Compound & Space group & System & Functional & Remark & Surface energy per unit area [J m-2] & measured \\
\hline
SnCu$_4$Au$_4$ & I4/m, #87 & (0 0 1) surface, 8.7-Å-thick slab & vdW-DF2 & doubtful: it includes the strain energy of another functional's geometry & 0.45 & - \\
GaInAsSb & P222$_1$, #17 & (1 1 0) surface, 13.0-Å-thick slab & PBEsol & - & 0.48 & - \\
Co$_5$MoTi$_6$ & Immm, #71 & (0 0 1) surface, 18.8-Å-thick slab & r²SCAN & doubtful & 2.35 & - \\
Bi$_2$NbCaO$_8$ & Cmmm, #65 & (1 0 0) surface, 10.4-Å-thick slab & PBEsol & - & 0.66 & - \\
CdSr$_2$O$_3$ & P$\bar{3}$m1, #164 & (10$\bar{1}$0) surface, 12.3-Å-thick slab & r²SCAN & - & 1.37 & - \\
Pt2AgTe3 & P-3m1 & (0001) surface, 15.5 Å film & PBEsol & - & 0.23 & - \\
AgLa$_2$F$_8$ & C2/m, #12 & (0 1 0) surface, 16.9-Å-thick slab & HISS & doubtful: it includes the strain energy of another functional's geometry & 0.39 & - \\
Hf2N & P-3m1 & (10-10) surface, 13.9 Å film & r²SCAN+SOC & doubtful: it includes the strain energy of another functional's geometry & 2.78 & - \\
Mo & Pm-3n & (001) surface, 5.6 Å film & MS0 & doubtful: it includes the strain energy of another functional's geometry & 3.22 & Mo (phase not stated): mean surface energy 2.63 J/m² (at melting point, in vacuum, zero creep) \\
AlRu$_4$Ta$_3$ & R$\bar{3}$m, #166 & (11$\bar{2}$0) surface, 8.7-Å-thick slab & r²SCAN+rVV10 & doubtful: it includes the strain energy of another functional's geometry & 2.67 & - \\
Sn$_3$Au$_2$ & R$\bar{3}$c, #167 & (10$\bar{1}$1) surface, 11.7-Å-thick slab & AM05 & doubtful: it includes the strain energy of another functional's geometry & 0.47 & - \\
Cu$_4$PdPt$_5$ & P4/mmm, #123 & (1 1 0) surface, 7.7-Å-thick slab & PBEsol & - & 2.11 & - \\
Al$_2$PtIrMg$_4$ & P$\bar{6}$m2, #187 & (11$\bar{2}$0) surface, 10.8-Å-thick slab & HSE06 & doubtful: it includes the strain energy of another functional's geometry & 1.39 & - \\
Ga$_3$PdIr$_2$ & P4/mmm, #123 & (1 0 1) surface, 11.2-Å-thick slab & PBEsol & - & 1.91 & - \\
CrW$_3$ & Fm$\bar{3}$m, #225 & (1 1 0) surface, 4.4-Å-thick slab & LDA & doubtful: it includes the strain energy of another functional's geometry & 3.38 & - \\
Zn$_3$Zr$_2$Sc & P4/mmm, #123 & (1 0 1) surface, 12.4-Å-thick slab & SG4 & doubtful: it includes the strain energy of another functional's geometry & 1.93 & - \\
PtV$_2$ & Fmmm, #69 & (0 0 1) surface, 11.7-Å-thick slab & PBEsol & - & 3.45 & - \\
Pd$_2$YSi & P6$_3$/mmc, #194 & (10$\bar{1}$0) surface, 3.7-Å-thick slab & r²SCAN & - & 1.77 & - \\
CoLaN$_3$ & P$\bar{1}$, #2 & (1 0 0) surface, 8.1-Å-thick slab & BLYP & doubtful: it includes the strain energy of another functional's geometry & 0.52 & - \\
Pd5Au7 & C2/m & (100) surface, 19.3 Å film & r²SCAN+SOC & doubtful: it includes the strain energy of another functional's geometry & 1.41 & - \\
La3N2S & P-3m1 & (11-20) surface, 7.6 Å film & SevenNet-0 (machine-learned potential) & - & 0.55 & - \\
Mo$_4$V & C2/m, #12 & (0 0 1) surface, 8.0-Å-thick slab & LDA & doubtful: it includes the strain energy of another functional's geometry & 3.58 & - \\
Zn$_4$BeS$_5$ & I$\bar{4}$m2, #119 & (1 0 0) surface, 3.7-Å-thick slab & r²SCAN & doubtful: it includes the strain energy of another functional's geometry & 0.44 & - \\
RuLaSi$_2$ & P2$_1$/m, #11 & (0 1 0) surface, 10.2-Å-thick slab & HSE06 & doubtful: it includes the strain energy of another functional's geometry & 1.53 & - \\
Ti$_4$CP$_2$N & P$\bar{3}$m1, #164 & (11$\bar{2}$0) surface, 6.3-Å-thick slab & PET-OMAD-S (machine-learned potential) & - & 2.48 & - \\
α-Ti & P63/mmc & (10-11) surface, 6.6 Å film & HISS & doubtful: it includes the strain energy of another functional's geometry & 2.30 & Ti (P63/mmc): mean surface energy 1.7 J/m² \\
Ga$_2$InP$_3$ & C2, #5 & (1 0 0) surface, 11.8-Å-thick slab & r²SCAN & - & 0.81 & - \\
Mn$_3$B$_2$ & P4/mbm, #127 & (1 0 1) surface, 5.1-Å-thick slab & HISS & doubtful: it includes the strain energy of another functional's geometry & 2.09 & - \\
GaIn$_4$N$_5$ & Imm2, #44 & (1 0 0) surface, 3.4-Å-thick slab & LDA & doubtful: it includes the strain energy of another functional's geometry & 1.50 & - \\
Cu$_2$NiCo$_2$ & R$\bar{3}$m, #166 & (10$\bar{1}$1) surface, 6.4-Å-thick slab & vdW-DF2 & doubtful: it includes the strain energy of another functional's geometry & 1.77 & - \\
Sn$_2$Cu$_2$Pd & P$\bar{6}$m2, #187 & (11$\bar{2}$0) surface, 6.6-Å-thick slab & PBEsol & - & 0.85 & - \\
fluorite-type Sn$_2$Pt & Fm$\bar{3}$m, #225 & (3 1 1) surface, 5.8-Å-thick slab & r²SCAN+rVV10 & - & 1.00 & - \\